First-principles data

At the MACE-MPA-0 (machine-learned potential) level, PbPd₄Sc₄Sn (P4/mnc) shows a B0 of 85 GPa. At the PBEsol level, HgS₃SeZn₃ (P3m1) shows a B0 of 68 GPa. According to r2SCAN, GeNbV₂ (Ama2) has a B0 of 186 GPa. According to PBEsol, CoPt₆Sn (P4/mmm) has a B0 of 244 GPa. According to PET-MAD-S 1.6 (machine-learned potential), AsLa₃S (P2₁/m) has a B0 of 57 GPa. According to PBEsol, AlCr₃N₂ (P6₃/mmc) (in the Ti₃AlN₂ lattice) has a B0 of 56 GPa. At the PET-OMat-S (machine-learned potential) level, AuCs₂Sb (Cmcm) shows a B0 of 13 GPa. According to MACE-MPA-0 (machine-learned potential), AuNi₉Sn₂ (P4/mmm) has a B0 of 168 GPa. At the r2SCAN level, Ta2Nb3Pd (Cmmm) shows a B0 of 193 GPa. According to r2SCAN, Ag₇Cd (Fm3̄m) has a B0 of 100 GPa. According to PET-OMat-S (machine-learned potential), Fe₂HfSn₃ (Cmmm) has a B0 of 65 GPa. According to PET-OMAD-S (machine-learned potential), Li₃NbO₄ (P2/c) has a B0 of 93 GPa.